Simulation summary

* ZrSiO4 (I41/amd), Ni on Si's site: DD-RSH-CAM Ni–O nearest-neighbour bond length for charge -2 1.85 angstrom, off-center distance of the Ni dopant, charge state -2 0.11 angstrom